- copper (space group Fm3̄m), cleavage through a sheet of interstitial N in the (100) plane, 1 N per 4 primitive in-plane unit cells (planar density 3.92 × 10¹⁴ cm⁻²), electrically neutral cell, fracture plane between layers initially 1.79 Å apart: r²SCAN (remark: not checked against measurements) change in work of separation per N solute atom vs. the undoped crystal, without surface relaxation -1.48 eV, maximum traction under rigid separation 18.7 GPa, relative change in peak traction with respect to the pure crystal -20.4 %